Computed values

With PBE, we obtain for a neutral Sr vacancy in cubic Laves phase SrPd2 (space group Fd-3m) (24-atom cell) a density of states N(E) averaged over approximately E_F ± 0.4 eV of 0.451 states/eV per atom. With PBEsol, we obtain for Ta3Mn3Sb2 (space group Pmm2, No. 25) a density of states N(E) averaged over approximately E_F ± 0.4 eV of 0.784 states/eV per atom, a DOS spin polarization near E_F of 15.68 % and a largest on-site spin moment of 2.394 μ_B. With rev-vdW-DF2, we obtain for CoCu2 (space group Fm-3m, No. 225) a density of states N(E) averaged over approximately E_F ± 0.4 eV of 1.352 states/eV per atom, a DOS spin polarization near E_F of -70.54 % and a largest on-site spin moment of 1.546 μ_B. With PBEsol, we obtain for HfZrSiGe (space group Pmn21) a density of states N(E) averaged over approximately E_F ± 0.4 eV of 0.282 states/eV per atom. Calculations on neutral Mo on the Ge site in WMoGeSi3 (space group Amm2, No. 38) (36 atoms/cell) with PBEsol (remark: doubtful) yield a density of states N(E) averaged over approximately E_F ± 0.4 eV of 0.285 states/eV per atom. Calculations on VCrAs2 (space group Pmc21) with PBEsol yield a density of states N(E) averaged over approximately E_F ± 0.4 eV of 0.817 states/eV per atom. With PBE+D3(BJ), we obtain for NbW3S4Se4 (space group Cm, No. 8) (remark: doubtful) a density of states N(E) averaged over approximately E_F ± 0.4 eV of 0.259 states/eV per atom. Calculations on Pt substituting for Ni in NiSc (space group P4/mmm) (under +3% of biaxial strain in the (001) plane, 25% Pt) with PBEsol yield a density of states N(E) averaged over approximately E_F ± 0.4 eV of 0.697 states/eV per atom.